DFT results

## SiC in P6$_{3}$mc, N_C at an a-type edge threading dislocation, 4H, Burgers vector b = 1/3⟨11-20⟩, dislocation line ∥ [0001], (1$\bar{1}$00) glide plane, most stable core found, one defect every 10.1 Å along the dislocation
r2SCAN results
N nearest-neighbour distance at the dislocation core (q = -1): 1.71 Å
Löwdin atomic charge of N at the dislocation core (defect charge state -1): -0.97 e
distance of the lowest-energy site from the dislocation core centre, charge state -1: 2.1 Å
excess Voronoi cell volume in the defect-free core at its preferred segregation site (charge state -1): 17.8 %